First-principles data

formula  space group  method  remark  formation energy [eV/atom]
Ti3VMoC5  Cm  optB88-vdW  doubtful: it includes the strain energy of another functional's geometry  -0.73